Calculated properties

## gas-phase addition Nb((CH3)3CN)(N(CH3)2)3 + SiH4 → NbH(SiH3NC(CH3)3)(N(CH3)2)3
ωB97M-V//ωB97X-D3(BJ) results
remark: not checked against measurements
enthalpy of reaction at 298 K: -11.3 kJ/mol
Gibbs free energy of reaction at 100 °C and 1 bar: 51.5 kJ/mol
Gibbs free energy of reaction at 200 °C and 1 bar: 68.0 kJ/mol
Gibbs free energy of reaction at 300 °C and 1 bar: 84.2 kJ/mol
Gibbs free energy of reaction at 400 °C and 1 bar: 100.2 kJ/mol

## the gas-phase reaction SiH3N(C(CH3)(NCH(CH3)2))(CH(CH3)2) → SiH3N(C(CH3)(NCH(CH3)2))(CHCH3) + CH3
ωB97M(2)//PBE0-D3(BJ) results
remark: not checked against measurements
reaction enthalpy at 298 K: 327.2 kJ/mol

## gas-phase ligand exchange Ni(CH2CHCH2)Cp + AlI3 → NiCpI + Al(CH2CHCH2)I2
ωB97M-V//ωB97X-D3(BJ) results
remark: not checked against measurements
enthalpy of reaction at 298 K: 28.2 kJ/mol
Gibbs free energy of reaction at 100 °C and 1 bar: 15.5 kJ/mol
Gibbs free energy of reaction at 200 °C and 1 bar: 12.5 kJ/mol
Gibbs free energy of reaction at 300 °C and 1 bar: 9.6 kJ/mol
Gibbs free energy of reaction at 400 °C and 1 bar: 6.7 kJ/mol

## gas-phase ligand exchange between SiCl₄ and AlI₃ to form SiCl₃I and AlClI₂
PW6B95-D3(BJ)//ωB97X-D3(BJ) results
remark: not checked against measurements
enthalpy of reaction at 298 K: 10.0 kJ/mol

## gas-phase silylation reaction MoO₂I₂ + Si₂H₆ → MoO₂(SiH₃)I + SiH₃I
ωB97M-V//ωB97X-D3(BJ) results
remark: not checked against measurements; a species has a lower, rearranged form
enthalpy of reaction at 298 K: 28.1 kJ/mol
Gibbs free energy of reaction at 100 °C and 1 bar: 22.1 kJ/mol
Gibbs free energy of reaction at 200 °C and 1 bar: 20.7 kJ/mol
Gibbs free energy of reaction at 300 °C and 1 bar: 19.2 kJ/mol
Gibbs free energy of reaction at 400 °C and 1 bar: 17.8 kJ/mol

## gas-phase reaction Hf(N(CH3)2)3Cp + SiH3NHSiH3 → Hf(N(SiH3)2)(N(CH3)2)2Cp + HN(CH3)2, second reactant: a molecular model of an imide bridge; surface modeled: silicon nitride
PBE0-D3(BJ)//ωB97X-D3(BJ) results
remark: not checked against measurements
enthalpy of reaction at 298 K: -38.9 kJ/mol

## gas-phase reaction AlH2(dmap) → AlH(CH3N(CH2)CH2CH(CH3)O) + H2, dmap: 1-dimethylamino-2-propoxide
ωB97M(2)//PBE0-D3(BJ) results
remark: the same calculation in ωB97M-V missed its lab check
reaction enthalpy at 298 K: 120.7 kJ/mol

## the gas-phase reaction Sn(iPr)(NMe2)3 + NH3 → Sn(iPr)(NH2)(NMe2)2 + HNMe2
ωB97M-V//PBE0-D3(BJ) results
remark: not checked against measurements
reaction enthalpy at 298 K: 2.7 kJ/mol
G(products) − G(reactants) at 298 K and 1 bar: -8 kJ/mol
G(products) − G(reactants) at 500 K and 1 bar: -16 kJ/mol
G(products) − G(reactants) at 700 K and 1 bar: -25 kJ/mol